DFT results

| Compound | System | Theory | Remark | Thermodynamically stable charge state for EF at the InP valence band maximum [e] | Stable defect charge state at EF = EC of InP [e] |
|---|---|---|---|---|---|
| oxygen vacancy near the interface between Al2O3 and In-terminated InP(001) | 0.1 Å into the amorphous Al2O3 from interface 1, the upper cation-terminated (001) face of InP against Al2O3, at a site bonded to 1 Al + 2 In | TASK | one site in one model; shallow levels aren't counted; includes a wider rearrangement of the stack; a charge may be bound only by the small cell; a lower structure may be missing | 2 | -1 |